First-principles data

free-standing (011) slab of polar orthorhombic (Pca21) HfO2 with 8 cation layers, polar c axis, 1×2 supercell, 1 OH⁻ adsorbed on the positive surface and as many H⁺ on the negative surface per 74 Å² cell
functional: r²SCAN on r²SCAN+rVV10 geometries
remark: not checked against measurements; sensitive to the arrangement of H
vacuum level of the positively polarized surface relative to the negatively polarized surface: -0.39 eV

free-standing (011) slab of polar orthorhombic (Pca21) Hf0.5Zr0.5O2 with 8 cation layers, polarization along c, alternating Hf and Zr planes, biaxially strained by -3%, passivated with 1 OH⁻ (positive face) and 1 H⁺ (negative face) per 35 Å² cell
functional: HSE06 on r²SCAN+rVV10 geometries
remark: not checked against measurements; it may have no barrier to the lower form; sensitive to the arrangement of H; only metastable
vacuum level of the positively polarized surface relative to the negatively polarized surface: 1.29 eV